First-principles data

| Formula | Symmetry | System | Theory | Remark | Result |
|---|---|---|---|---|---|
| [TiOCl4(H2O)]²⁻(aq) | - | octahedral, singlet | B3LYP-D4/C-PCM with 12 explicit outer waters | - | average Ti–Cl bond length 2.443 Å; mean Ti=O distance 1.641 Å; ⟨r(Ti–OH2)⟩ 2.622 Å; number of solute–H···OH₂ hydrogen bonds to the outer waters 2; number of H-bonds accepted by the solute from the outer waters 7 |
| substrate-free ZrO2 film with a thickness of 8 cation layers, cut parallel to the (011) plane of the polar Pca21 crystal | - | polar axis c, with 1 × (O replaced by 2 F) on each face per 38 Å² cell, faces named by its polarization as cut | r2SCAN+rVV10 | not checked against measurements; the film left that phase as it relaxed, and what it became depends on the search | average bond length in cation layer 7 from the positive polar surface 2.149 Å; average bond length in cation layer 8 from the positive polar surface 2.082 Å |
| decomposition of adsorbed SiH2Cl2 to adsorbed SiHCl2 and adsorbed H on silicon-terminated CoSi2(111) with 16.1 preadsorbed silicon atoms per square nanometer | - | 1.12 nm² cell | rev-vdW-DF2 | - | stretched Si-H bond length in the TS geometry (bond breaking) 1.76 Å; magnitude of the imaginary vibrational wavenumber at the saddle point, slab kept rigid 397 cm⁻¹; net atomic Bader charges summed over the adsorbate in the transition state -0.35 e; change in forward activation energy on including zero-point energy -0.11 eV |
| an O vacancy near the interface of monoclinic HfO2(001) on amorphous SiO2 | - | 2.2 Å into the amorphous SiO2 from interface 1, total charge 0, reaction: Si-Si + H2O → Si-OH + H-Si | HISS + transition-state theory with a kT/h prefactor | one path at one site in one model; a route with other bond changes is lower; an end point may not be fully relaxed; not checked against measurements | log10 of the ZPE-corrected forward rate constant in s⁻¹ at 125 °C -6.9; log10 of the ZPE-corrected forward rate constant in s⁻¹ at 400 °C 1.4; log10 k_r (s⁻¹, ZPE-corrected, T = 125 °C) -21.7; log10 k_r (s⁻¹, ZPE-corrected, T = 400 °C) -7.3 |
| freestanding (110)-oriented monoclinic HfO2 (P21/c) thin film with a thickness of 5 cation layers | - | bare | r2SCAN+rVV10 | not checked against measurements | ⟨M–O⟩ bond length of 2-coordinated O at the higher-vacuum-level termination 2.01 Å; average Bader charge of 2-fold cation-coordinated oxygen at the higher-vacuum-level surface -1.25 e; ⟨M–O⟩ bond length of 3-coordinated O at the higher-vacuum-level termination 2.16 Å; average Bader charge of 3-fold cation-coordinated oxygen at the higher-vacuum-level surface -1.34 e |
| IrSi | Pnma | freestanding [010]-oriented nanowire, 0.74 nm in diameter,, 10 atoms per repeat, as Ir5Si5, 300 K, current along the wire | PBEsol + non-self-consistent spin-orbit coupling on rescaled r2SCAN geometries | not checked against measurements; functionals differ widely on its moments; its moments gain little, and may vanish with more k-points | ballistic conductance 3.43 G₀; area-specific ballistic conductance G_bal/A 0.615 ×10¹⁵ S/m²; ballistic conductance per unit area normalised by its bulk value 0.905; electrical conductivity normalized to the bulk value for the same constant relaxation time 0.538 |
| gas-phase ion-pair formation e⁻ + GeMe3(NMe2) → GeMe3⁺ + NMe2⁻ + e⁻ | - | - | PBE0-D3(BJ)//ωB97X-D3(BJ) | not checked against measurements | thermodynamic threshold energy at 0 K 8.95 eV |
| surface reaction CH3CHCH_ads → CH3CCH_ads + H_ads on NiAl(110), Al/Ni termination | - | - | rev-vdW-DF2 | not checked against measurements | energy change of the surface reaction, each species adsorbed on its own -0.29 eV |
| a shorted capacitor of polar (Pca21) Hf0.5Zr0.5O2 (111) between Rh(111) electrodes | - | 4 cation planes thick, ordered alloy, fcc Rh strained to fit the film, abrupt single-domain model, polarization counted from cubic fluorite, at the interface that the polarization points away from | r2SCAN+rVV10 | not checked against measurements | d_int (last cation plane of the film to first plane of the electrode) 2.87 Å; electrode rumpling (first atomic layer) 0.13 Å; Q_Bader/A of the electrode's nearer half 0.95 e/nm²; average Bader charge per O atom in the film's outermost O layer -1.22 e; Δz_max of the film's O beyond its outermost cations 0.99 Å |
| non-crystalline Al2O3 with 7.2 surface OH groups per square nanometer | - | full inhibitor layer of pyridine (bound by pyridine → pyridine*), 1.11 nm² cell, 0.9 molecules per nm² | r2SCAN+rVV10 | one more molecule would fit; one patch of a glass that a learned potential made; the slab has a lower form | fractional surface coverage by the molecules' van der Waals spheres 0.20; maximum pinhole diameter 8.3 Å; mean h_top of the molecules, measured from the surface 4.3 Å |
| IrAl | Pm-3m | randomly distributed substitutional Ir on Al sites, 2.8 per 100 lattice sites, or 6% of the Al sites | r2SCAN on PBEsol geometries | a cell changed shape, which a film might not allow | N(E_F) 0.24 states/(eV atom) |
| In-Ga-O in the amorphous phase (In:Ga at. ratio 3:1) | - | O atom (of a hydroxyl; neighbours In at 2.13 Å (which has 6 O), In at 2.27 Å (6 O), In at 2.30 Å (6 O); H at 1.003 Å; 1.0 Å from the defect) at interstitial H (charge +1; as a hydroxyl; nearest metals In at 2.5 Å, In at 2.7 Å, In at 2.7 Å, In at 2.9 Å and In at 3.0 Å) | HSE06 on r2SCAN geometries | such values missed their lab check; a learned potential made the glass; includes a lasting rearrangement of the glass | ¹⁷O quadrupolar coupling constant C_Q -3.75 MHz; η (EFG) 0.65 |
| F-terminated wurtzite ZnO(10-10) with 11.9 F/nm² | - | reaction Zn* + 2 F* + Si(CH3)3(OCH3)(g) → Zn vacancy + ZnF(OCH3)(g) + SiF(CH3)3(g) at a top Zn atom (originally bonded to 4 F and 1 O), 1.34 nm² cell | r2SCAN+rVV10 | this method missed its lab check on which materials etch; the surface is metastable, as it has a lower form | energy of the overall reaction per atom removed 2.58 eV |
| antipolar orthorhombic Pbca Hf0.5Zr0.5O2 with an yttrium cation fraction of 6.25% and a compensating oxygen-vacancy concentration of 1.56% of O sites | - | clamped to the polar phase's (111) plane at +2% biaxial strain, in its own lowest orientation, one quasi-random Hf15Zr15Y2O63 cell | r2SCAN | not checked against measurements | shortest pseudocubic lattice parameter 5.094 Å; middle pseudocubic lattice parameter 5.148 Å; longest pseudocubic lattice parameter 5.300 Å |
| gaseous Ag(CNMe) | - | name: (methyl isocyanide)silver | binary-encounter-Bethe (BEB) theory on Hartree-Fock orbitals with an ωB97M-V threshold | not checked against measurements; Hartree-Fock's electronic state may differ from DFT's | total cross section for ionization by electron impact at 50 eV 11.0 Å²; total cross section for ionization by electron impact at 70 eV 11.5 Å²; total cross section for ionization by electron impact at 100 eV 11.3 Å²; total cross section for ionization by electron impact at 200 eV 9.24 Å²; total cross section for ionization by electron impact at 500 eV 5.64 Å²; total cross section for ionization by electron impact at 1000 eV 3.48 Å² |
| TiN(111), with a full layer of O in the places of the next N, and H on one O in three | - | C atom (in C2H7N, which has no bond to the surface; bonded to 3 H and N; one of 2 alike) of reacted Sn(NMe2)4 (split into C6H20N3Sn (with H2 from the slab, with no bond to the surface) and C2H7N (with H from the slab, with no bond to the surface)), coverage 1.08 per nm² | r2SCAN on r2SCAN+rVV10 geometries | an idealized termination; other products may be lower; the hole is probably overscreened in this small cell | Q_Bader of C (final state, incl. core-hole charge) -0.79 e; extra electrons in the adsorbate's Bader volumes with the core hole relative to the ground state (overestimate of charge transfer) 0.32 |